Simulation summary

Within LDA, C substituting for O in Ca3SiO (Imma) (1 in 6) (remark: doubtful: the moment doesn't fit the electron count, so bands are partly filled on this k-mesh) is found to have a net spin moment of the cell of 0.725 μB and a largest spin moment on one atom of 0.268 μB.
Within PBEsol+D3(BJ), Pb_Ga (site 1 of 4) in Ga4InBP6 (P1, #1) (1 in 8) is found to have a theoretical gap between filled and empty levels of 0.000 eV.
Within r²SCAN+D3(BJ), the (100) facet of TiGeO4 (C2/m, #12) (4.7 Å film) is found to have a surface energy of 1.51 J/m².
Within r²SCAN, S_P in SnPd2P (Pnma, #62) (1 in 8) is found to have a lattice constant a of 13.73 Å, a lattice constant b of 3.763 Å, a lattice constant c of 5.526 Å, a mean distance from the doped site to its 6 nearest neighbours of 2.527 Å and a change in volume per atom of 0.329 %.
Within PBE0, V_S^× (next to 1 Mg and 3 Zn) in Zn3Mg3S2Te4 (Cm, #8) (36-atom cell) is found to have a theoretical widest gap near the Fermi level of 2.941 eV and a theoretical gap between filled and empty levels of 2.941 eV.
Within LDA, V_In^× in InCu4Ag (F-43m, #216) (24-atom cell) is found to have a density of states within about 0.4 eV of the Fermi level of 0.337 states/eV per atom.
The (010) surface of V3B4 (Immm) (7.5 Å film) was studied in HISS, where its density of states within about 0.2 eV of the Fermi level equals 0.264 states/eV per atom.
Li_Pt in CaF2-type Al2Pt (1 in 16) was studied in LDA, where its density of states within about 0.4 eV of the Fermi level equals 0.368 states/eV per atom.
Within MS-B86bl, Au3InSb (Pmmn, #59) is found to have a density of states within about 0.4 eV of the Fermi level of 0.382 states/eV per atom.
A neutral Ag vacancy in HfAuAg (P4/nmm) (24-atom cell, from the pure elements) was studied in HSE06 (remark: doubtful: it includes the strain energy of another functional's geometry), where its formation energy equals 0.76 eV.
The (100) surface of MgZrSb (P4/nmm) (10.8 Å film) was studied in WC (remark: doubtful: it includes the strain energy of another functional's geometry), where its surface energy equals 1.28 J/m².
The (11-20) facet of CsHSe (R3m, #160) (16.8 Å film) was studied in HLE17, where its ionization potential equals 5.40 eV.
Within r²SCAN, a (110)-oriented slab of Cr2Mg2O7 (about 15 Å thick (on the ordered crystal's own axes), with S for the outermost O) is found to have an ionization potential of 5.99 eV.
The (010) facet of GaFe2Mn (Immm, #71) (4.0 Å film) was studied in LDA, where its density of states within about 0.2 eV of the Fermi level equals 1.202 states/eV per atom, its spin polarisation near the Fermi level equals -27.66 % and its largest spin moment on one atom equals 3.091 μB.
Ti substituting for Sr in scheelite-type SrMoO4 (I41/a) (1 in 8) was studied in GGA-PBEsol, where its net spin moment of the cell equals 2 μB.
V_I^× (site 1 of 2) in NiSc7I12 (R-3, #148) (40-atom cell) was studied in r²SCAN (remark: doubtful), where its net spin moment of the cell equals 3 μB.
Te_P in As5P (Aem2, #39) (1 in 6) was studied in r²SCAN (remark: doubtful: it includes the strain energy of another functional's geometry), where its substitution energy equals 0.61 eV.
Within r²SCAN, Ir_W^× (site 3 of 5) in CuIr5MoW5 (Pm, #6) (24-atom cell, from the pure elements) is found to have a formation energy of -0.17 eV.
Within GGA-PBEsol, the (010) facet of Cd3SSeTe (Cc, #9) (11.3 Å film) is found to have a surface energy of 0.29 J/m².
Within r²SCAN, Ni2La2SrBaO8 (Amm2, #38) is found to have a formation energy of -2.63 eV per atom.
Within r²SCAN, the (100) facet of La5SiTe4 (I4/m, #87) (10.0 Å film) (remark: doubtful) is found to have a density of states within about 0.2 eV of the Fermi level of 0.497 states/eV per atom.
Within GGA-PBEsol, PdZrHfMg (P4mm, #99) is found to have an elastic Debye temperature of 284.6 K.
Within HSE06, CuBSSe (Cc, #9) is found to have a theoretical widest gap near the Fermi level of 2.372 eV and a theoretical gap between filled and empty levels of 2.372 eV.
Within GGA-PBEsol, SnMgSr (Pnma, #62) (remark: doubtful: it includes the strain energy of another functional's geometry) is found to have a formation energy of -0.66 eV per atom.